We ran RPBE//r²SCAN+rVV10 on the ligand transfer F* + SiF2Cl2 → Cl* + SiF3Cl, which hands Cl to a top La atom (originally bonded to 9 F) on LaF3(0001) (surface area of 1.33 nm² per cell) (remark: r2SCAN+rVV10 missed its lab check on barriers; a higher saddle may lie on the way; other bonds change too; the saddle covers only a later part of the step) and found that its TS energy relative to separated reactants is 0.58 eV.
When the reaction As-As + HF → As-F + H-As of one molecule with one As-As bond in amorphous As2Se3 (at one 2.52 Å bond picked as typical, with the attacked As bonded to 2 Se and 1 As, and the leaving As to 2 Se and 1 As at angles of 93° and 106° to the bond) is calculated with rev-vdW-DF2 on r²SCAN+rVV10 geometries (remark: barely checked against measurements; a learned potential made the glass; probably about 0.2 eV too low, to judge by coupled cluster on molecules; the highest of 3 saddles; a higher saddle may lie on the way), the reaction barrier measured from the free molecule and the empty glass is 1.21 eV and the barrier height from the molecule's lowest-energy configuration adjacent to the bond is 1.25 eV.
When the reaction Si-CH3 + HBr → Si-Br + CH4 of one molecule with one Si-CH3 bond in organosilicate glass (SiCOH) with CH3/Si = 1/3 (Si30C10O55H30 model) (attack at the Si of one SiO3C1 unit, 1.83 Å bond taken as typical, leaving C attached to 3 H and 1 Si at 109°, 111° and 112° to this bond) is calculated with r²SCAN+rVV10 (remark: barely checked against measurements; the glass is a bond-switching model; probably about 0.2 eV too low, to judge by coupled cluster on molecules), the reaction barrier measured from the free molecule and the empty glass is 1.71 eV and the barrier height from the molecule's lowest-energy configuration adjacent to the bond is 1.91 eV.
When the reaction Si-N + HCl → Si-Cl + H-N of one molecule with one Si-N bond in hydrogenated silicon-rich silicon nitride (SRN, a-SiN:H, H atomic fraction 13%) represented by Si52N56H16 (single site chosen for low TS energy: bond length 1.78 Å, attacked Si bound to 3 N and 1 Si, leaving N bound to 3 Si, Si–N–Si angles of 103° and 113° to the reacting bond) is calculated with rev-vdW-DF2 on r²SCAN+rVV10 geometries (remark: barely checked against measurements; the glass is a bond-switching model; probably about 0.2 eV too low, to judge by coupled cluster on molecules; the attacked bond doesn't fully break), the reaction barrier measured from the free molecule and the empty glass is -0.25 eV and the barrier height from the molecule's lowest-energy configuration adjacent to the bond is 0.14 eV.